{"compound": "CuMnO2", "space_group": "P-1, no. 2", "method": "LDA", "magnetization M [Bohr magnetons per atom]": 0.0}
{"compound": "Rb2KRuF6", "space_group": "Fm-3m, no. 225", "method": "HSE03", "magnetization M [Bohr magnetons per atom]": 0.1}